Computed values

When ErMn2Si2(1 0 3) surface (I4/mmm) is calculated with DFT (r2SCAN), the work function is 3.9 eV.
When the (111) surface of CuZr2S4 (Fd-3m) is calculated with r2SCAN+rVV10, the work function is 3.9 eV.
We ran DFT (r2SCAN) on the (103) surface of Mg2Pd6P (Immm) and found that its work function is 4.4 eV.
When CoBe2(0 1 1) surface (Cmcm) (no spin) is calculated with DFT (r2SCAN), the work function is 4.7 eV.
When SbTe5(1 1 1) surface (P2/m) is calculated with r2SCAN+rVV10, the work function is 4.6 eV.
When BaIrIn2(0 4 1) surface (Cmcm) is calculated with r2SCAN+rVV10, the work function is 3.2 eV.
We ran DFT (r2SCAN) on Cu2Sb-type MnAlGe(0 0 1) surface (P4/nmm) and found that its work function is 4.7 eV.
We ran DFT (r2SCAN) on MnCoB(1 0 3) surface (Fmmm) and found that its work function is 4.7 eV.
We ran r2SCAN+rVV10 on the (130) surface of NaSn3Se4 (Cmmm) and found that its work function is 4.5 eV.
When Nb5GaSb2(3 2 1) surface (I4/mcm) is calculated with DFT (r2SCAN), the work function is 4.1 eV.
When BaCuSn2(1 5 0) surface (Cmcm) is calculated with DFT (PBEsol), the work function is 3.5 eV.
We ran DFT (r2SCAN) on Ba6Sr2Ni(1 1 1) surface (Fm-3m) and found that its work function is 2.4 eV.
We ran DFT (r2SCAN) on W5Si3N(11-22) surface (P6_3/mcm) and found that its work function is 4.5 eV.
We ran DFT (r2SCAN) on TiNi6Ga(1 1 3) surface (P4/mmm) and found that its work function is 4.7 eV.
We ran DFT (r2SCAN) on ScPtAl(1 1 2) surface (Pnma) and found that its work function is 4.1 eV.
We ran DFT (r2SCAN) on HfZr5N6(1 0 -1) surface (C2/m) and found that its work function is 2.1 eV.
We ran DFT (r2SCAN) on MnGe2Te4(0001) surface (R-3m) and found that its work function is 4.8 eV.
When the (041) surface of PrTl2 (Cmmm) is calculated with DFT (r2SCAN), the work function is 3.5 eV.
When the (20-1) surface of Ho2Mo2C3 (C2/m) is calculated with DFT (r2SCAN), the work function is 2.6 eV.
We ran DFT (r2SCAN) on Ag5Au5Zn2(0 1 0) surface (C2/m) and found that its work function is 4.5 eV.